Calculated properties

Calculations on Fr5BrClI3 (#1) (42% unlike-species pairs, Cm ordering) with r2SCANh (remark: doubtful: it includes the strain energy of another functional's geometry) yield an E − E(Cm order, 37% unlike pairs) of -0.151 meV per atom.